clean Ru(0001), O atom (bonded to S, and to Ru of the surface; one of 2 alike) of intact adsorbed SO2, adsorbed at a surface density of 0.99 × 10¹⁴ per cm² by r2SCAN+rVV10 → d_O-S 1.57 Å, adsorbate–surface O–Ru bond length 2.08 Å, Δz above the uppermost heavy atom of the adsorbate-free surface 2.0 Å